First-principles data

CsRbCa2As2 in P4mm
functional: DD-RSH-CAM
theoretical bandgap energy: 2.22 eV